DFT results

vdW-DF2 run on cubic Rb2HgSe in Fm-3m, #225 finished: formation enthalpy = -1.03 eV/atom
MACE-MPA-0+D3(BJ) (machine-learned potential) run on CsPdO6Br in P312 finished: formation enthalpy = -0.43 eV/atom
r2SCAN run on Ni5AgSn2 in Amm2 finished: formation enthalpy = 0.00 eV/atom
r2SCAN run on monoclinic SiO2 in C2/m, #12 finished: formation enthalpy = -2.83 eV/atom; vs lab value: SiO2 (alpha, P3121): formation enthalpy = -910.94 kJ/mol (298 K)
PBEsol run on cubic CoGaSn in F-43m, #216 finished: formation enthalpy = -0.16 eV/atom
PBEsol run on cubic SrPdZn4 in F-43m, #216 finished: formation enthalpy = -0.29 eV/atom
PBEsol run on orthorhombic Sc2NiAs in Amm2, #38 finished: formation enthalpy = -0.95 eV/atom
r2SCAN run on orthorhombic CaMgPd2O6 in Amm2, #38 finished: formation enthalpy = -1.54 eV/atom
LDA run on tetragonal Ca2Ir2GaSi in P4mm, #99 finished: formation enthalpy = -0.79 eV/atom
PBEsol run on rhombohedral CdCo3O4 in R-3m, #166 (remark: not the ground state) finished: formation enthalpy = -0.62 eV/atom
r2SCAN+D3(BJ)-ATM run on rhombohedral Ba3SiS4O in R3m, #160 finished: formation enthalpy = -2.24 eV/atom
PET-OMAD-S (machine-learned potential) run on tetragonal InGa4Sb5 in I-4, #82 finished: formation enthalpy = -0.11 eV/atom
RPA@r2SCAN run on cubic AgRhPdZn in F-43m, #216 finished: formation enthalpy = -0.13 eV/atom
AM05 run on tetragonal Ga2AsSb in P4/nmm, #129 finished: formation enthalpy = 0.01 eV/atom
HSE06 run on monoclinic In3Al2AsN2P2 in Cm, #8 finished: formation enthalpy = -0.31 eV/atom
MACE-MPA-0 (machine-learned potential) run on monoclinic CaSnP2O8 in C2/m, #12 finished: formation enthalpy = -2.51 eV/atom
vdW-DF run on CsHF2 in R-3m finished: formation enthalpy = -2.46 eV/atom; vs lab value: CsHF2 (I4/mcm): formation enthalpy = -2.343 eV/atom (298 K)
LDA run on MgScCu2Ag2 in Imm2 (remark: doubtful: it includes the strain energy of another functional's geometry) finished: formation enthalpy = -0.16 eV/atom
PET-OMat-S (machine-learned potential) run on Al2RuGa3 in R-3m finished: formation enthalpy = -0.02 eV/atom
r2SCAN run on monoclinic In2Ga2S5Se in C2, #5 finished: formation enthalpy = -0.65 eV/atom
PBEsol run on trigonal In2CH2 in P-3m1, #164 finished: formation enthalpy = 0.67 eV/atom
SOGGA run on tetragonal ZrCo2Sb2 in I4/mmm, #139 finished: formation enthalpy = -0.17 eV/atom
r2SCAN run on cubic ZnIn2Se4 in Fd-3m, #227 finished: formation enthalpy = -0.71 eV/atom
rev-vdW-DF2 run on tetragonal Y2PdAg in P4/mmm, #123 finished: formation enthalpy = -0.63 eV/atom